Computed values

We ran ωB97M-V/SMD//B3LYP-D4 with no outer waters on the uncharged aqueous species [Ca(OH)2(H2O)6] (distorted dodecahedral, singlet) and found that its Wiberg bond index (WBI) between Ca and the hydroxo ligand is 0.06, its lowest Ca–H2O bond order (Wiberg) is 0.04 and its largest Ca–water Wiberg bond order is 0.06.